| formula | space group | system | method | remark | result |
|---|---|---|---|---|---|
| Zr₃Ru₅SiSb₂ | P3m1 | - | DFT (r2SCAN) | - | D_calc 9.31 g/cm3; energy relative to competing phases 7 meV atom⁻¹; energy of cohesion 6.03 eV/atom |
| ZnGe4Se5 | R3m | - | r²SCAN with independent particles and HSE06's gap, where absorption reaches 1 per μm | by direct transitions alone, 0.44 eV above the indirect gap | absorption onset (α = 1 μm⁻¹) 1.40 eV |
| MgBe₂O₃ | Cmc2₁ | - | hybrid DFT (HSE06) | - | V/N 8.1 A^3/atom |
| AlSi3C3N | P3m1 | - | hybrid DFT (HSE06) | - | V/N 10.3 A^3/atom |
| AuAsTe | C2/c | temperature: 300 | r²SCAN+rVV10 | - | lattice contribution to the c-axis thermal conductivity at 300 K from Boltzmann transport theory at the r2SCAN level 4.61 W/(m K) |
| Na₂BaS₂ | P-3m1 | - | Meep, on r²SCAN with the gap of HSE06 | - | wire grid polarizer contrast ratio at 193 nm 37.8 dB; pass-axis transmittance of the wire grid at 193 nm 29 % |
| Al₂SeO₆ | Pnnm | - | DFT (r2SCAN) | - | V/N 9.4 A^3/atom |
| AgTaS₂ | P6₃/mmc | - | r²SCAN+rVV10 | - | D_calc 7.85 g/cm3; energy relative to competing phases 18 meV atom⁻¹; energy of cohesion 5.28 eV/atom; N(EF) 0.14 per eV per atom |